Simulation summary

Compound; Symmetry; Functional; Result
Al2Cu2SeS3; C2, No. 5; an optimally tuned hybrid (PBE-based, with a spin-orbit correction); theoretical excess of the least direct gap over the band gap, by the optimally tuned hybrid 0.00 eV
CdMg3Se4; P-43m, No. 215; an optimally tuned hybrid (PBE-based, with a spin-orbit correction); theoretical excess of the least direct gap over the band gap, by the optimally tuned hybrid 0.00 eV
BiLiS2; R-3m, No. 166; an optimally tuned hybrid (PBE-based, with a spin-orbit correction); theoretical excess of the least direct gap over the band gap, by the optimally tuned hybrid 0.00 eV
Ba2O2F2; C2/m, No. 12; an optimally tuned hybrid (PBE-based, with a spin-orbit correction); theoretical excess of the least direct gap over the band gap, by the optimally tuned hybrid 0.00 eV
layered perovskite Ti2Ca3O7; -; an optimally tuned hybrid (PBE-based); "theoretical excess of the least direct gap over the band gap, by the optimally tuned hybrid 0.05 eV; tuned share of exact exchange at short range 25.6 %; spread of the Wannier function that it's tuned on 1.18 Å²"
Ti3CaO7; Pnma, No. 62; an optimally tuned hybrid (PBE-based); "theoretical excess of the least direct gap over the band gap, by the optimally tuned hybrid 0.00 eV; tuned share of exact exchange at short range 26.8 %; spread of the Wannier function that it's tuned on 1.01 Å²"
Tl2CdTe2; P21/c; an optimally tuned hybrid (PBE-based, with a spin-orbit correction); theoretical excess of the least direct gap over the band gap, by the optimally tuned hybrid 0.28 eV
Ag3AsS4; Pmn2_1, No. 31; an optimally tuned hybrid (PBE-based, with a spin-orbit correction); theoretical excess of the least direct gap over the band gap, by the optimally tuned hybrid 0.00 eV